Calculated properties

amorphous mixed oxide of indium, gallium and zinc in the atomic proportions 5:1:3, O atom (bonded to 2 In and 2 Zn; 3.40 Å from the defect) at interstitial H (charge -1; as H on metal; nearest metals Zn at 1.7 Å, In at 1.9 Å, Zn at 2.6 Å, In at 3.2 Å and In at 3.3 Å); LAK on r2SCAN geometries (remark: such values missed their lab check; a learned potential made the glass; usually not the lowest form at this charge; includes a lasting rearrangement of the glass); ¹⁷O quadrupolar coupling constant C_Q -2.07 MHz
amorphous In2O3, O atom (bonded to 4 In; 3.56 Å from the defect) at interstitial H (charge -1; as a hydroxyl; nearest metals In at 2.6 Å, In at 2.7 Å, In at 2.8 Å, In at 3.5 Å and In at 3.6 Å); HSE06 on r2SCAN geometries (remark: such values missed their lab check; a learned potential made the glass; the structure isn't a minimum in HSE06; it may ionize in a larger cell; metals trap two of the electrons, and in HSE06 such forms are almost never as stable as charge +1; includes a lasting rearrangement of the glass); ¹⁷O quadrupolar coupling constant C_Q 2.81 MHz